Computed values

DFT (r2SCAN) gives the Hf-Ta-Fe compound HfTaFe4 (F-43m) a heat of formation of -0.16 eV/atom.